Simulation summary

When RhPt2 (Immm) is calculated with r2SCAN+rVV10, the magnetic moment is 0.6 μB/atom.
We ran r2SCAN on the aluminum iridium oxide AlIr2O6 (Pbcn) and found that its density is 9.43 g/cm³, its energy above competing phases is 81 meV/atom, its cohesive energy is 5.37 eV/atom and its states at Fermi level is 0.42 per eV per atom.
We ran HSE06 on Al2SiSe (Pna21) and found that its volume is 23 Å³/atom.
We ran HSE06 on the lutetium scandium oxide LuScO3 (R-3) and found that its calculated band gap is 6.4 eV.
We ran PBEsol on Ca4AlSi3 (Imm2) and found that its formation energy is -0.5 eV/atom.
We ran HSE06 on LiCu3ZnSi2S7 (Cc) and found that its formation energy is -0.8 eV/atom.
We ran r2SCAN on the silver bismuth fluoride AgBiF4 (I4_1/amd) and found that its magnetic moment is 0.0 μB/atom.
We ran HSE06 on the mercury selenide HgSe (Pnma) and found that its calculated band gap is 1.6 eV. Measurements on HgSe (F-43m) find a band gap of 0.0 eV (zero-gap material).
We ran r2SCAN+rVV10 on the (101) surface of TeO2 (P212121) and found that its surface energy is 0.7 J/m2.
We ran a fit to the RPA's screening (on r2SCAN's bands) on MgPdTeO6 (P312) and found that its inverse range of the screening is 1.41 Å⁻¹.
We ran r2SCAN+rVV10 on Li2PbTeO6 (C2) and found that its calculated least direct gap is 2.32 eV.
We ran the study of doping limits (r2SCAN+rVV10, against HSE06's band edges) on GaAl3Sb4 (Pmn21) and found that its p-type doping limit above the valence-band top is -0.74 eV and its n-type doping limit below the conduction-band bottom is -0.08 eV.